Calculated properties

1. added fluorine atom in amorphous W$_{36}$Si$_{14}$N$_{50}$, in one cell, at the most stable site, with nearby atoms Si 1.64, W 2.22, N 2.58 Å away, without zero-point energy: PBEsol on rescaled r2SCAN geometries (remark: not checked against measurements; the glass itself settled at a site, which makes this unsure; a most stable site has a host atom moved to another place, and a lower one may have been missed; a learned potential made the glass) solution energy at the most stable site (per atom, from F2 gas) -3.80 eV
2. zinc-blende GaAs (space group F-43m), interstitial Pt, charge +1, spin 1/2, about C1 symmetry, nucleus: Ga with 4 As at 2.44 to 2.46 Å, 2.44 Å from the atom with the most spin: HSE06 (remark: the isotropic part lacks core polarization) principal ⁶⁹Ga hyperfine value (smallest in size) -42.7 MHz, principal ⁶⁹Ga hyperfine value (middle in size) -43.3 MHz, principal ⁶⁹Ga hyperfine value (largest in size) -47.5 MHz
3. hexagonal BN, H$_\text{i}$–B$_\text{N}$ complex, at the measured lattice, charge 0, spin 1/2, about Cs symmetry, nucleus: B with 2 N at 1.43 to 1.44 Å and 1 B at 1.59 Å, 1.59 Å from the atom with the most spin, mean of 2 alike: DD-PBE0 on HSE06 geometries isotropic ¹¹B hyperfine coupling a -15.3 MHz, axial ¹¹B hyperfine coupling b (A∥ = a + 2b) 3.69 MHz, quadrupole coupling eQVzz/h of ¹¹B 4.53 MHz, net spin on the atom (in its Voronoi cell) 0.026 electrons
4. vacant O site near the interface of SiO$_{2}$ on both polar faces of GaN, 6.1 Å into the amorphous SiO2 from interface 1, the Ga face, (0001), of GaN against SiO2, total charge 0, reaction: Si-Si + H2 → Si-H + H-Si: r2SCAN + transition-state theory with a kT/h prefactor (remark: one path at one site in one model; may include a change elsewhere in the stack; not checked against measurements) log10 of the zero-point-corrected forward rate per second (at 125 °C) -12.9, log10 of the zero-point-corrected forward rate per second (at 400 °C) -2.1, log10 of the zero-point-corrected reverse rate per second (at 125 °C) -33.7, log10 of the zero-point-corrected reverse rate per second (at 400 °C) -14.4